Simulation summary

formula  method  charge on Pt in the first product from Hirshfeld population analysis [e]  d(C–H) of the new bond in the second product [Å]  Mayer bond order (MBO) of the newly formed C–H bond in the second product  q_Hirshfeld(C) in product 2 [e]
gas-phase abstraction Pt(MeCp)(CH3)3 + CF3 → Pt(cyclo[C(CH2)CHCHCHCH])(CH3)3 + CHF3  ωB97X-D3(BJ)  0.49  1.10  0.99  0.21